A boron-for-gallium substitution next to a native gallium interstitial in wurtzite gallium nitride in P63mc, #186 (charge 0, Cs symmetry) was studied in r2SCAN, where its B-N bond distance at the defect site equals 1.317 Å and its total spin magnetic moment equals 1 μB.